DFT results

Task: estimate the PET-MAD-S 1.6 (machine-learned potential) result for a 2D form of GaS (+1% uniaxial strain in its plane, at right angles to a shortest lattice vector, other dimensions held).
Answer: strain energy 0.938 meV per atom and uniaxial stress (tension positive) 0.863 N/m

Task: estimate the rigid-ion Morse (force field) result for MgZnGe2O6 (space group R3) (-0.8% uniaxial strain along [0001]).
Answer: strain energy 0.529 meV per atom and axial stress under uniaxial loading (tensile positive) -2.200 GPa

Task: estimate the GGA-PBE result for ZrCuLiS₃ (space group Cmcm) (+2.25% biaxial strain in the (001) plane, other dimensions held).
Answer: strain energy 5.937 meV per atom and average of the two in-plane principal stresses (tension taken as positive) 2.307 GPa

Q: What does GGA-PBEsol give for Ti3Al (space group P63/mmc) (+2.4% shear strain between [0001] and [1-100])?
A: The strain energy is 1.808 meV per atom and the shear stress is 1.518 GPa.

Task: estimate the GGA-PBEsol result for Ca₂NH (space group P3̄m1) (-2% uniaxial strain along [0001]).
Answer: strain energy 2.395 meV per atom and axial stress under uniaxial loading (tensile positive) -2.256 GPa

Q: What does Tersoff (force field) give for Ge₃Si (space group P4̄m2) (+1.5% uniaxial strain along [100])?
A: The strain energy is 2.211 meV per atom and the axial stress under uniaxial loading (tensile positive) is 2.158 GPa.

Task: estimate the PET-OMat-S (machine-learned potential) result for NaLiW2O4 (space group C2/m) (+1.5% uniaxial strain along [010]).
Answer: strain energy 0.637 meV per atom and axial stress under uniaxial loading (tensile positive) 0.912 GPa

Q: What does PET-OMat-S (machine-learned potential) give for SnTiBa₂O₆ (space group Fm3̄m) (+2.4% biaxial strain in the (001) plane)?
A: The strain energy is 12.71 meV per atom and the average of the two in-plane principal stresses (tension taken as positive) is 5.876 GPa.